1. Co4PdAl5 (P4/mmm), (110) surface, 7.9 Å film: PBEsol surface energy γ 2.3 J/m²
2. Mn<sub>2</sub>NiAl<sub>3</sub> (P4/mmm, No. 123), (110) surface plane, film 5.9 angstroms in thickness: PBEsol surface energy γ 2.1 J/m²
3. YGa<sub>3</sub> (Pm-3m, No. 221), (111) surface plane, film 7.3 angstroms in thickness: WC (remark: doubtful: it includes the strain energy of another functional's geometry) surface energy γ 1.1 J/m²
4. Sr<sub>3</sub>Cu<sub>4</sub>Al<sub>2</sub> (C2/m, No. 12), (110) surface plane, film 8.0 angstroms in thickness: optB88-vdW (remark: doubtful: it includes the strain energy of another functional's geometry) surface energy γ 1.1 J/m²
5. Co<sub>2</sub>ZnGe (P4/mmm, No. 123), (110) surface plane, film 8.0 angstroms in thickness: r2SCAN+rVV10 surface energy γ 1.7 J/m²
6. Ta<sub>4</sub>Ga<sub>2</sub>N (Pbam, No. 55), (100) surface plane, film 7.2 angstroms in thickness: PBEsol surface energy γ 2.6 J/m²
7. PuIn (P4/mmm, No. 123), (110) surface plane, film 8.8 angstroms in thickness: PET-OMat-S (machine-learned potential) surface energy γ 0.9 J/m²
8. Cu<sub>2</sub>HgSiS<sub>3</sub>Se (Cm, No. 8), (010) surface plane, film 7.8 angstroms in thickness: PBEsol surface energy γ 0.5 J/m²
9. Ta<sub>5</sub>Rh<sub>4</sub>Pd (P4/mmm, No. 123), (101) surface plane, film 11.2 angstroms in thickness: HSE06 (remark: doubtful: it includes the strain energy of another functional's geometry) surface energy γ 2.7 J/m²
10. MgV<sub>5</sub>Ru<sub>6</sub> (Immm, No. 71), (001) surface plane, film 6.3 angstroms in thickness: r²SCAN surface energy γ 2.9 J/m²
11. Pd<sub>2</sub>Sn (P-62m, No. 189), (10-10) surface plane, film 19.2 angstroms in thickness: MACE-MPA-0 (machine-learned potential) surface energy γ 1.2 J/m²
12. orthorhombic BiVO<sub>4</sub>, (010) surface plane, film 17.8 angstroms in thickness: r2SCAN+rVV10 surface energy γ 0.5 J/m²
13. CdSiPAs (Cc, No. 9), (010) surface plane, film 12.2 angstroms in thickness: PET-OMat-S (machine-learned potential) surface energy γ 0.6 J/m²
14. LaZnAl (Imm2, No. 44), (100) surface plane, film 6.9 angstroms in thickness: HSE06 (remark: doubtful: it includes the strain energy of another functional's geometry) surface energy γ 1.2 J/m²
15. MnAuZn<sub>2</sub> (I-4m2, No. 119), (100) surface plane, film 8.0 angstroms in thickness: HSE12s (remark: doubtful: it includes the strain energy of another functional's geometry) surface energy γ 1.0 J/m²
16. Fe2Co2Ge (R-3m), (0001) surface, 8.2 Å film: MACE-MPA-0 (machine-learned potential) surface energy γ 2.3 J/m²
17. CdS (R3m, No. 160), (11-20) surface plane, film 6.2 angstroms in thickness: PET-OMat-S (machine-learned potential) surface energy γ 0.4 J/m²
18. Co2Ge3O8 (C2/m), (100) surface, 14.3 Å film: rigid-ion Morse (force field) surface energy γ 0.9 J/m²
19. MgCoO3 (R-3), (0001) surface, 9.0 Å film: PET-OMat-S (machine-learned potential) surface energy γ 0.7 J/m²
20. MgNi2H3 (Cmce), (110) surface, 9.9 Å film: r²SCAN surface energy γ 1.1 J/m²
21. PdCu4 (C2/m), (010) surface, 3.7 Å film: r²SCAN surface energy γ 1.7 J/m²
22. Sc<sub>3</sub>SbSe<sub>2</sub> (C2/c, No. 15), (010) surface plane, film 5.9 angstroms in thickness: MACE-MPA-0 (machine-learned potential) surface energy γ 0.8 J/m²
23. Rh5Cu (C2/m), (010) surface, 3.8 Å film: r²SCAN surface energy γ 2.5 J/m²
24. HfCoSi (I4/mmm, No. 139), (100) surface plane, film 5.5 angstroms in thickness: PBEsol surface energy γ 2.7 J/m²
25. CaAlAsO (P6<sub>3</sub>mc, No. 186), (11-20) surface plane, film 7.8 angstroms in thickness: r²SCAN surface energy γ 0.9 J/m²
26. YPo (Fm-3m, No. 225), (10-10) surface plane, film 5.1 angstroms in thickness: PET-MAD-S 1.6 (machine-learned potential) surface energy γ 0.4 J/m²
27. Ni<sub>2</sub>Cu<sub>2</sub>Al<sub>3</sub> (R3m, No. 160), (11-20) surface plane, film 4.0 angstroms in thickness: PBEsol surface energy γ 1.7 J/m²
28. Sc<sub>5</sub>Si<sub>3</sub> (I4/mcm, No. 140), (101) surface plane, film 4.8 angstroms in thickness: r²SCAN surface energy γ 1.4 J/m²
29. Nb2GaC MAX phase (P63/mmc), (11-20) surface, 6.2 Å film: PET-MAD-S 1.6 (machine-learned potential) surface energy γ 2.5 J/m²
30. Zr<sub>2</sub>VC (P6<sub>3</sub>/mmc, No. 194), (11-20) surface plane, film 8.0 angstroms in thickness: MACE-MPA-0 (machine-learned potential) (remark: doubtful: the cell, or its vacuum, may be too small for this result) surface energy γ 1.5 J/m²
31. LaYSeS (R3m, No. 160), (11-20) surface plane, film 16.1 angstroms in thickness: r2SCAN+SOC (remark: doubtful: it includes the strain energy of another functional's geometry) surface energy γ 1.1 J/m²
32. RhGaO<sub>4</sub> (I4<sub>1</sub>md, No. 109), (110) surface plane, film 11.2 angstroms in thickness: PBEsol surface energy γ 1.4 J/m²